Simulation summary

- Ti3Ru2Rh (P4/mmm): r²SCAN volume-normalized absorption cross section of a small nanosphere in water (400–700 nm) 7.3 μm²/μm³, volume-normalized absorption cross section of a small nanosphere in water (700–1350 nm) 4.4 μm²/μm³
- tetragonal Pd₇Ge₂Sb (I4/mmm): r²SCAN volume-normalized absorption cross section of a small nanosphere in water (400–700 nm) 19 μm²/μm³, volume-normalized absorption cross section of a small nanosphere in water (700–1350 nm) 6.0 μm²/μm³
- cubic Zr-Mn-Rh compound Zr₂MnRh (Fm3̄m): r²SCAN volume-normalized absorption cross section of a small nanosphere in water (400–700 nm) 19 μm²/μm³, volume-normalized absorption cross section of a small nanosphere in water (700–1350 nm) 4.8 μm²/μm³
- orthorhombic Mg-Pd-Ga compound Mg₃Pd₂Ga₉ (Immm): r²SCAN volume-normalized absorption cross section of a small nanosphere in water (400–700 nm) 9.3 μm²/μm³, volume-normalized absorption cross section of a small nanosphere in water (700–1350 nm) 3.1 μm²/μm³
- orthorhombic Ca-Al compound Ca₃Al₁₁ (Immm): r²SCAN volume-normalized absorption cross section of a small nanosphere in water (400–700 nm) 9.5 μm²/μm³, volume-normalized absorption cross section of a small nanosphere in water (700–1350 nm) 4.2 μm²/μm³
- SrPdCuAl (R3m): r²SCAN volume-normalized absorption cross section of a small nanosphere in water (400–700 nm) 39 μm²/μm³, volume-normalized absorption cross section of a small nanosphere in water (700–1350 nm) 4.1 μm²/μm³
- tetragonal Hf-Pd-Cu compound HfPdCu (P4/nmm): r²SCAN volume-normalized absorption cross section of a small nanosphere in water (400–700 nm) 11 μm²/μm³, volume-normalized absorption cross section of a small nanosphere in water (700–1350 nm) 6.9 μm²/μm³
- orthorhombic Mg-Hf-In compound MgHf₃In₄ (Pmna): r²SCAN volume-normalized absorption cross section of a small nanosphere in water (400–700 nm) 13 μm²/μm³, volume-normalized absorption cross section of a small nanosphere in water (700–1350 nm) 4.4 μm²/μm³
- rhombohedral Y-Sc-Au-In compound YSc₂Au₄In (R3̄m): r²SCAN volume-normalized absorption cross section of a small nanosphere in water (400–700 nm) 20 μm²/μm³, volume-normalized absorption cross section of a small nanosphere in water (700–1350 nm) 4.4 μm²/μm³
- orthorhombic Mg-Zn-Al compound MgZn₆Al₂ (Immm): r²SCAN volume-normalized absorption cross section of a small nanosphere in water (400–700 nm) 5.6 μm²/μm³, volume-normalized absorption cross section of a small nanosphere in water (700–1350 nm) 1.6 μm²/μm³
- ScAu2In (P4/mmm): r²SCAN volume-normalized absorption cross section of a small nanosphere in water (400–700 nm) 19 μm²/μm³, volume-normalized absorption cross section of a small nanosphere in water (700–1350 nm) 3.6 μm²/μm³
- ZrRh4Al5 (P4/mmm): r²SCAN volume-normalized absorption cross section of a small nanosphere in water (400–700 nm) 19 μm²/μm³, volume-normalized absorption cross section of a small nanosphere in water (700–1350 nm) 5.4 μm²/μm³
- BaRhAsF (P4/nmm): r²SCAN volume-normalized absorption cross section of a small nanosphere in water (400–700 nm) 14 μm²/μm³, volume-normalized absorption cross section of a small nanosphere in water (700–1350 nm) 11 μm²/μm³
- hexagonal Tm-Ni-In compound TmNiIn (P6̄2m): r²SCAN volume-normalized absorption cross section of a small nanosphere in water (400–700 nm) 15 μm²/μm³, volume-normalized absorption cross section of a small nanosphere in water (700–1350 nm) 6.4 μm²/μm³
- Au7Zn2 (P-3m1): r²SCAN volume-normalized absorption cross section of a small nanosphere in water (400–700 nm) 30 μm²/μm³, volume-normalized absorption cross section of a small nanosphere in water (700–1350 nm) 1.0 μm²/μm³
- monoclinic zirconium titanium palladium phosphide (ZrTi₂Pd₄P₄) (Pm): r²SCAN volume-normalized absorption cross section of a small nanosphere in water (400–700 nm) 13 μm²/μm³, volume-normalized absorption cross section of a small nanosphere in water (700–1350 nm) 3.8 μm²/μm³
- Nb4V2Si5 (Ibam): r²SCAN volume-normalized absorption cross section of a small nanosphere in water (400–700 nm) 12 μm²/μm³, volume-normalized absorption cross section of a small nanosphere in water (700–1350 nm) 5.3 μm²/μm³
- rhombohedral Zn-Ga-Al compound Zn₇Ga₁₂Al (R3̄): r²SCAN volume-normalized absorption cross section of a small nanosphere in water (400–700 nm) 4.5 μm²/μm³, volume-normalized absorption cross section of a small nanosphere in water (700–1350 nm) 1.3 μm²/μm³
- cubic Fe-Rh compound FeRh₇ (Fm3̄m): r²SCAN volume-normalized absorption cross section of a small nanosphere in water (400–700 nm) 7.3 μm²/μm³, volume-normalized absorption cross section of a small nanosphere in water (700–1350 nm) 1.6 μm²/μm³
- hexagonal zirconium titanium germanide (Zr₃Ti₂Ge₃) (P6₃/mcm): r²SCAN volume-normalized absorption cross section of a small nanosphere in water (400–700 nm) 14 μm²/μm³, volume-normalized absorption cross section of a small nanosphere in water (700–1350 nm) 4.8 μm²/μm³
- orthorhombic Zr₃BBi (Cmcm): r²SCAN volume-normalized absorption cross section of a small nanosphere in water (400–700 nm) 14 μm²/μm³, volume-normalized absorption cross section of a small nanosphere in water (700–1350 nm) 5.4 μm²/μm³
- monoclinic Pd-Cu compound PdCu₂ (C2/m): r²SCAN volume-normalized absorption cross section of a small nanosphere in water (400–700 nm) 20 μm²/μm³, volume-normalized absorption cross section of a small nanosphere in water (700–1350 nm) 5.0 μm²/μm³
- YPt4Al3 (R-3m): r²SCAN volume-normalized absorption cross section of a small nanosphere in water (400–700 nm) 23 μm²/μm³, volume-normalized absorption cross section of a small nanosphere in water (700–1350 nm) 3.8 μm²/μm³
- Sc4CoIn3 (P4/mmm): r²SCAN volume-normalized absorption cross section of a small nanosphere in water (400–700 nm) 14 μm²/μm³, volume-normalized absorption cross section of a small nanosphere in water (700–1350 nm) 6.5 μm²/μm³
- hexagonal niobium iron germanide (Nb₂Fe₃Ge) (P6₃/mmc): r²SCAN volume-normalized absorption cross section of a small nanosphere in water (400–700 nm) 12 μm²/μm³, volume-normalized absorption cross section of a small nanosphere in water (700–1350 nm) 4.2 μm²/μm³
- tetragonal Ni-Au-Zn compound NiAu₅Zn₄ (P4/mmm): r²SCAN volume-normalized absorption cross section of a small nanosphere in water (400–700 nm) 19 μm²/μm³, volume-normalized absorption cross section of a small nanosphere in water (700–1350 nm) 2.3 μm²/μm³
- hexagonal La-Sc-Zn compound LaScZn₄ (P6/mmm): r²SCAN volume-normalized absorption cross section of a small nanosphere in water (400–700 nm) 22 μm²/μm³, volume-normalized absorption cross section of a small nanosphere in water (700–1350 nm) 7.3 μm²/μm³
- orthorhombic Ca-La-Rh-Al compound CaLaRh₂Al (Imm2): r²SCAN volume-normalized absorption cross section of a small nanosphere in water (400–700 nm) 16 μm²/μm³, volume-normalized absorption cross section of a small nanosphere in water (700–1350 nm) 5.9 μm²/μm³
- tetragonal yttrium niobium nitride (Y₄NbN₅) (I4): r²SCAN volume-normalized absorption cross section of a small nanosphere in water (400–700 nm) 13 μm²/μm³, volume-normalized absorption cross section of a small nanosphere in water (700–1350 nm) 26 μm²/μm³
- orthorhombic Au-Zn-Ga compound Au₈Zn₃Ga₂ (Cmmm): r²SCAN volume-normalized absorption cross section of a small nanosphere in water (400–700 nm) 18 μm²/μm³, volume-normalized absorption cross section of a small nanosphere in water (700–1350 nm) 1.2 μm²/μm³
- tetragonal Sr-Cr-In compound SrCrIn₅ (P4/mmm): r²SCAN volume-normalized absorption cross section of a small nanosphere in water (400–700 nm) 14 μm²/μm³, volume-normalized absorption cross section of a small nanosphere in water (700–1350 nm) 3.5 μm²/μm³
- orthorhombic Sr-Zn-In compound Sr₃Zn₈In₃ (Immm): r²SCAN volume-normalized absorption cross section of a small nanosphere in water (400–700 nm) 16 μm²/μm³, volume-normalized absorption cross section of a small nanosphere in water (700–1350 nm) 3.4 μm²/μm³